Simulation summary

Q: What does rev-vdW-DF2 give for the reaction Si2H6* → 2 SiH3* on Ni/Si-terminated NiSi(111) precovered with 0.6 iPr-dad per nm² (1.54 nm² cell, iPr-dad: 1,4-diisopropyl-1,4-diazabutadiene)?
A: The r‡(Si–Si), breaking bond is 2.68 angstrom, the ν_imag of the transition state (magnitude, slab frozen) is 148 cm⁻¹, the net Bader charge of the adsorbate at the transition state is -0.15 e and the zero-point vibrational energy correction to the forward reaction barrier is -0.05 eV.

Q: What does rev-vdW-DF2 give for the surface step Si3H8* → SiH3SiH2* + SiH3* on Si-terminated tetragonal WSi2(112) with a preadsorbed Br coverage of 6.4 nm⁻² (A = 1.24 nm²) (remark: the layer has a lower arrangement that the search missed; the surface itself rearranges; the layer rearranges into a higher form than its reference, and a lower one may exist; DFT didn't follow the whole path)?
A: The r‡(Si–Si), breaking bond is 2.65 angstrom, the ν_imag of the transition state (magnitude, slab frozen) is 125 cm⁻¹, the net Bader charge of the adsorbate at the transition state is 0.25 e and the zero-point vibrational energy correction to the forward reaction barrier is 0.02 eV.